Simulation summary

Rb₂Ag₂SeTe (space group P6̄m2), Pt on the Ag site (next to 3 Te), site fraction 1/8 / AM05 (remark: doubtful: the moment doesn't fit the electron count, so bands are partly filled on this k-mesh) / net spin moment of the cell 0.555 μB / largest spin moment on one atom 0.190 μB
Na2TiF6 (space group P-31m), neutral F vacancy, 27-atom cell / DFT (r2SCAN) / net spin moment of the cell 1 μB / largest spin moment on one atom 0.550 μB